DFT results

- K5Na3O4 (space group P-43m, cubic): PBEsol (remark: doubtful: the cell and its end members may not have kept one structure) energy of mixing ΔE_mix (reference states: Na2O and K2O, both in space group Fm-3m) 61.83 meV/atom
- K7NaO4 (space group P-43m): PBE (remark: doubtful: the cell and its end members may not have kept one structure) energy of mixing ΔE_mix (reference states: Na2O and K2O, both in space group Fm-3m) 25.55 meV/atom